Computed values

compound & symmetry & system & functional & remark & result \\
\hline
the reaction Cu(hfac)(cod)* → Cu(cyclo[CCH2CH2CHCHCH2CH2CH])(hfac)* + H* on Al-terminated θ-CuAl2(001) precovered with 1.6 hfac per nm² & - & 1.83 nm² cell, cod: 1,5-cyclooctadiene, hfac: hexafluoroacetylacetonate & harmonic transition-state theory on r²SCAN+rVV10//rev-vdW-DF2 & the same calculation in rev-vdW-DF2 missed its lab check on clean surfaces' barriers; the barrier may be far too high, as the path may not begin at the reactant's lowest pose; the surface itself rearranges; the layer rearranges into a higher form than its reference, and a lower one may exist; may be too fast, as any rise to the separated fragments isn't counted & common logarithm of the reaction probability per surface collision from the gas phase at 300 °C, layer blocking not included 0.0 \\
InGaZnO4 & P2/m, #10 & complex of a lithium-for-zinc substitution and a tungsten-for-indium substitution (LiZn–WIn), Ga and Zn ordered in rows, charge +1, spin 1/2, on the In site with 6 O at a mean 2.19 Å, about C1 symmetry, nucleus: Zn with 4 O at 1.94 to 2.06 Å, 3.51 Å from the atom with the most spin & r²SCAN on HSE06 geometries & sensitive to the k-mesh & ⁶⁷Zn electric quadrupole coupling e²qQ/h 10.7 MHz; net unpaired spin inside the atomic Voronoi polyhedron 0.002 electrons \\
EtCp(ads) → cyclo[C(CH2CH2)CHCHCHCH](ads) + H(ads) on Ir(100) & - & - & rev-vdW-DF2 & not checked against measurements & reaction energy relative to isolated adsorbed species, without coadsorbate interactions -0.48 eV \\
Be on W's site in amorphous W50Si20N30 & - & mean over sites & RPBE on r²SCAN geometries & not checked against measurements; a learned potential made the glass & substitutional formation energy referenced to bulk Be and bulk W 0.06 eV \\
pristine Mo(110) slab & - & band of the umbrella of CH3 bonded to C (2 modes per cell) at the reacting site after the step AlMe2(OiPr) → AlMe(OiPr)* + Me*, 1.1 nm² cell & r²SCAN+rVV10 & such values missed their lab check in r2SCAN+rVV10; the product may have lower forms & intensity-weighted average harmonic wavenumber 1392 cm^-1 \\
the aqueous cleavage of the In-As bond of InCl2(H2O)-AsH2 (a cluster model of InAs) by OH⁻ & - & 3 further explicit waters, etchant at 1 mol/L, hydrolysis & r²SCAN-D4/SMD//B3LYP-D4 & this method missed its lab check; in ωB97M-V/SMD it lies below a neighboring minimum, so is no barrier from that side; includes the metal's uptake of water; the metal may hold too few waters & G(TS2) − G(separated reactants) for the In–As bond-breaking step at 25 °C 4.5 kJ/mol \\
the transition state of the gas-phase protolysis MoI4 + HCOOH → Mo(HCOO)I3 + HI & - & triplet path & ωB97X-D3(BJ) & - & length of the forming H–I bond 1.65 Å; H–I Mayer bond order (forming bond) 0.86 \\
alpha-quartz GeO2 & P3_121, #152 & complex of a nitrogen-for-oxygen substitution and a hydrogen interstitial (N_O–H_i), charge +1, spin 1/2, about C1 symmetry, nucleus: O with 2 Ge at 1.73 to 1.75 Å, 2.73 Å from the atom with the most spin & DD-PBE0 on HSE06 geometries & - & isotropic ¹⁷O hyperfine constant A_iso -8.30 MHz; anisotropic ¹⁷O hyperfine coupling constant b (A∥ = a + 2b) -4.50 MHz; ¹⁷O quadrupolar coupling constant CQ -7.51 MHz; net unpaired spin inside the atomic Voronoi polyhedron 0.022 electrons \\
one H2O molecule on free-standing graphene with an N_4V_2 defect (a divacancy whose 4 rim atoms are N) & - & in its physisorption well & r²SCAN+rVV10 & the molecule can also react with the sheet & maximum displacement d_max of any atom in the sheet 0.34 Å; net spin moment 0.00 μ_B \\
Ag-substituted polar orthorhombic Hf0.5Zr0.5O2 with Ag on 6.25% of cation sites and 4.69% of the O sites vacant to compensate it & - & stress-free, one quasi-random Hf15Zr15Ag2O61 cell, uniform polarization reversal with oxygen crossing the cation planes, through Pbcm & r²SCAN+rVV10 & this method missed its lab check; real films switch at far lower fields & intrinsic Ec from the steepest slope of the path (forward) 20.8 MV/cm; intrinsic Ec from the steepest slope of the path (backward) 17.0 MV/cm \\
elementary step Ni(CH3)Cl* + H* → NiCl* + CH4* on Ni(111) & - & - & rev-vdW-DF2 & this method missed its lab check; the saddle is only one stage's, and another may be higher; DFT didn't follow the whole path & ΔE‡ from the separately adsorbed reactants 0.58 eV \\
α-cristobalite SiO2(101) with 4.9 single silanols per nm² & - & surface O atom (bonded to Si, and to W of the adsorbate; 0.1 Å above the adsorbate-free surface's top heavy atom) beside the adsorbed product of the step O-WF5* + H2O2 → O-WF4(OOH)* + HF (earlier: WF6 binds at O-H and loses F as HF), coverage 0.61 per nm² & HSE06 ΔSCF on r²SCAN+rVV10 geometries & its lab check passed, but had no case like this; the product may have lower forms & O 1s core-level binding energy (CLBE, from the surface's pre-adsorption vacuum level, aligned to one measured peak) 538.25 eV; O 1s relative binding energy (substrate line set to zero) 0.30 eV \\